Calculated properties

Calculations on a nearest-neighbor Ga(Si)–v(Si) pair in zinc-blende Si₀.₅Ge₀.₅ (F4̄3m) (an ordered alloy, charge 0, spin 1/2, about C1 symmetry, nucleus: Si with 4 Ge at 2.39 to 2.41 Å, 2.4 Å from the atom with the most spin) with HSE06 (remark: the isotropic part lacks core polarization) yield an isotropic ²⁹Si hyperfine coupling a of -8.61 MHz and an axial ²⁹Si hyperfine coupling b (A∥ = a + 2b) of -4.57 MHz.
Calculations on interstitial Rh in 4H-SiC (P63mc) (4H polytype, charge +1, spin 1, about C3v symmetry, nucleus: Si with 4 C at 1.86 to 1.95 Å and 1 Rh at 2.57 Å, 2.57 Å from the atom with the most spin, mean of 3 alike) with DD-PBE0 on HSE06 geometries (remark: the ground state is unsure; the isotropic part lacks core polarization) yield an isotropic ²⁹Si hyperfine coupling a of -12.3 MHz and an axial ²⁹Si hyperfine coupling b (A∥ = a + 2b) of 0.79 MHz.
Calculations on a nearest-neighbor B(Si)–Ge(Si) pair in beta-silicon nitride (charge 0, spin 1/2, about Cs symmetry, nucleus: Si with 4 N at 1.73 to 1.76 Å, 3.22 Å from the atom with the most spin, mean of 2 alike) with r2SCAN on HSE06 geometries (remark: the isotropic part lacks core polarization) yield an isotropic ²⁹Si hyperfine coupling a of 5.22 MHz and an axial ²⁹Si hyperfine coupling b (A∥ = a + 2b) of -0.55 MHz.
Calculations on a nearest-neighbor Mg(Si)–Naᵢ pair in alpha-quartz silica (P3₂21) (charge 0, spin 1/2, about C1 symmetry, nucleus: Si with 4 O at 1.60 to 1.64 Å, 1.64 Å from the atom with the most spin) with r2SCAN on HSE06 geometries (remark: the isotropic part lacks core polarization) yield an isotropic ²⁹Si hyperfine coupling a of 20.4 MHz and an axial ²⁹Si hyperfine coupling b (A∥ = a + 2b) of -1.26 MHz.
With DD-PBE0 on HSE06 geometries, we obtain for a nearest-neighbor In(Si)–Niᵢ pair in silicon-I (charge 0, spin 1/2, about Cs symmetry, nucleus: Si with 4 Si at 2.33 to 2.45 Å and 1 Ni at 2.37 Å, 2.37 Å from the atom with the most spin, mean of 2 alike) (remark: the isotropic part lacks core polarization) an isotropic ²⁹Si hyperfine coupling a of 10.0 MHz and an axial ²⁹Si hyperfine coupling b (A∥ = a + 2b) of 1.11 MHz.
With PBEsol on HSE06 geometries, we obtain for F on O's site next to P on Si's site in Si2N2O (Cmc21) (charge +1, spin 1/2, about C1 symmetry, nucleus: Si with 1 O at 1.61 Å and 3 N at 1.71 to 1.76 Å, 3.07 Å from the atom with the most spin) (remark: the isotropic part lacks core polarization) an isotropic ²⁹Si hyperfine coupling a of -12.2 MHz and an axial ²⁹Si hyperfine coupling b (A∥ = a + 2b) of -1.27 MHz.
Calculations on Cu on Hf's site in HfSiO4 (I41/amd) (charge 0, spin 3/2, about Cs symmetry, nucleus: Si with 4 O at 1.57 to 1.67 Å, 3.49 Å from the atom with the most spin) with DD-PBE0 on HSE06 geometries (remark: a lower, rearranged state exists; the ground state is unsure; the isotropic part lacks core polarization) yield an isotropic ²⁹Si hyperfine coupling a of 9.51 MHz and an axial ²⁹Si hyperfine coupling b (A∥ = a + 2b) of -0.25 MHz.